When the gas-phase ion-pair formation e⁻ + GeMe2Br → GeMeBr⁺ + CH3⁻ + e⁻ is calculated with r²SCAN-D4//ωB97X-D3(BJ) (remark: not checked against measurements), the thermochemical threshold energy at 0 K is 10.33 eV. When F impurity at the Sigma 11 (113) symmetric tilt boundary about [1-10] in fcc Rh (substituting for Rh 0.8 Å from the boundary plane, one solute atom per 0.84 nm²) is calculated with r²SCAN (remark: this method missed its lab check), the segregation energy from a substitutional site in bulk Rh (negative if bound) is -0.81 eV.